Simulation summary

| formula | symmetry | functional | result |
|---|---|---|---|
| SnGa2Mg8 | C2/m | r2SCAN meta-GGA | reflectance at 450 nm 77 %; reflectance at 550 nm 75 %; reflectance at 633 nm 72 %; reflectance at 650 nm 71 % |
| VBaTeO6 | P-31c | r2SCAN meta-GGA | hole effective mass mh* in the (001) plane 4.5 m_e |